Se2 Zr1, freestanding sheet by GFN1-xTB (tight binding) → lowest ω_opt(Γ) (< 0 if imaginary) 113.2 1/cm